Computed values

r²SCAN run on amorphous InGaZnO4 of low density (5.53 g/cm³), Ga atom (bonded to 4 O at 1.81 to 1.93 Å), defect-free, quenched sample 7 (remark: such values missed their lab check; a learned potential made the glass) finished: quadrupole coupling C_Q of ⁷¹Ga = 19.5 MHz, field-gradient asymmetry η = 0.84